Simulation summary

r2SCAN+rVV10 gives perovskite-phase SrTiO₃ with Sn occupying 6 of the Ti sites in 8 formula units (one quasi-random cell, stress-free, space group P21, pseudocubic axes a ≤ b ≤ c) (remark: this method missed its lab check; omits the quantum motion that keeps real SrTiO3 non-polar) a soft-mode share of the ionic permittivity along b of 0.16 and a soft-mode share of the ionic permittivity along c of 0.19.